Simulation summary

Formula & Case & Method & Remark & Result \\
\hline
gaseous ethyldimethylamine (NEtMe2) & C atom (bonded to 3 H and N; one of 2 alike), isolated molecule & all-electron r²SCAN ΔSCF on r²SCAN+rVV10 geometries & - & core-level C 1s binding-energy shift (relative to C bonded to 4 H in gaseous CH4) 0.31 eV \\
(0001)-oriented α-Al$_2$O$_3$ with its surface hydroxylated to 15.3 bridging OH per nm² & C atom (in C3NiO3; bonded to O and Ni; one of 3 alike) of the adsorbed product of the step Ni(CO)4 → Ni(CO)3* + CO, adsorbed at an areal density of 0.73/nm² & HSE06 ΔSCF on r²SCAN+rVV10 geometries & not checked against measurements; the product may have lower forms; less sure, as electrons probably drifted into a level that the hole pulls down & core-level C 1s binding-energy shift (relative to C bonded to O and Ni in gaseous Ni(CO)4) -2.12 eV \\
clean m-ZrO$_2$(-111) & C atom (bonded to 2 H, C and Zn) of intact adsorbed ZnEt2, adsorbed at an areal density of 0.75/nm² & HSE06 ΔSCF on r²SCAN+rVV10 geometries & not checked against measurements & core-level C 1s binding-energy shift (relative to C bonded to 2 H, C and Zn in gaseous ZnEt2) -0.75 eV \\
bare Cu(111) surface & C atom (bonded to H, O and 2 C; C-O 1.42 Å, C-C 1.52 Å) of intact adsorbed Ti(OiPr)4, adsorbed at an areal density of 0.67/nm² & PBEsol ΔSCF on r²SCAN+rVV10 geometries & not checked against measurements; the hole is probably overscreened in this small cell; a charge-transfer final state, so the main line may lie higher & core-level C 1s binding-energy shift (relative to C bonded to H, O and 2 C in gaseous Ti(OiPr)4, after adding the adsorbate-free surface's work function) 1.02 eV \\
amorphous SiO2 with 4.1 OH per nm² & C atom (in C4H10AlO; bonded to H, O and 2 C) of the adsorbed product of the step O-H* + AlMe2(OiPr) → O-AlMe(OiPr)* + CH4, coverage 0.69 per nm² & HSE06 ΔSCF on r²SCAN+rVV10 geometries & not checked against measurements; one small patch, and a learned potential made the glass; the surface is metastable, as it has a lower form; the product may have lower forms & core-level C 1s binding-energy shift (relative to C bonded to H, O and 2 C in gaseous AlMe2(OiPr)) 0.05 eV \\
OH-terminated m-HfO$_2$(-111) (terminal OH: 2.3 nm⁻², bridging OH: 2.3 nm⁻²) & C atom (bonded to O and Ru; one of 2 alike) of intact adsorbed RuCpEt(CO)2, adsorbed at an areal density of 0.76/nm² & HSE06 ΔSCF on r²SCAN+rVV10 geometries & not checked against measurements & core-level C 1s binding-energy shift (relative to C bonded to O and Ru in gaseous RuCpEt(CO)2) 0.00 eV \\
(2×1)-reconstructed Si$_{0.5}$Ge$_{0.5}$(100) with each dimer atom capped by a single Cl & C atom (in C2H5; bonded to 3 H and C) of reacted GaEt3 (split into C4H10ClGa (with Cl from the slab, on Cl) and C2H5 (on Ge)), adsorbed at an areal density of 0.82/nm² & HSE06 ΔSCF on r²SCAN+rVV10 geometries & not checked against measurements; one random arrangement of the alloy; other products may be lower & core-level C 1s binding-energy shift (relative to C bonded to 3 H and C in gaseous GaEt3) -0.54 eV \\
hydroxylated anatase TiO$_2$(001) surface (4.7 terminal OH/nm²) & C atom (in C4H11O3Ti; bonded to 3 H and C; one of 2 alike) of the adsorbed product of the step O-Ti(OEt)3* + H2O → O-Ti(OH)(OEt)2* + EtOH (earlier: Ti(OEt)4 monomer binds at O-H and loses OEt as EtOH), adsorbed at an areal density of 0.78/nm² & PBEsol ΔSCF on r²SCAN+rVV10 geometries & not checked against measurements; the real surface's full reconstruction is left out; the product may have lower forms & core-level C 1s binding-energy shift (relative to C bonded to 3 H and C in gaseous Ti(OEt)4) -0.46 eV \\